Computed values

According to r²SCAN, La3RuIr2Sn3 [P-62m] has a ΔEf of -0.78 eV atom⁻¹.

At the r²SCAN level, CaMg2Pd2 [I4/mmm, tetragonal] shows a ΔEf of -0.57 eV atom⁻¹.

According to r²SCAN, TlMoO2F3 [P2_1, monoclinic] has a ΔEf of -2.34 eV atom⁻¹.

At the r2SCANh level, K2Mg(TeO3)2 [R-3m, rhombohedral] shows a ΔEf of -1.72 eV atom⁻¹.